When Ga3BN2P2 (P3m1, no. 156) is calculated with LDA (remark: doubtful: it includes the strain energy of another functional's geometry), the ΔHf is -0.47 eV atom⁻¹.

We ran r2SCAN on ordered In0.75Ga0.25As0.75P0.25 (P4/mmm, no. 123) and found that its ΔHf is -0.09 eV atom⁻¹.

We ran r2SCAN+SOC on δ-AuSn and found that its ΔHf is -0.14 eV atom⁻¹. In experiments on it, the formation enthalpy is -30.5 kJ/mol (hexagonal, 298 K).

We ran HSE06 on Ag3Cd2PO6 (C2/m, no. 12) and found that its ΔHf is -0.96 eV atom⁻¹.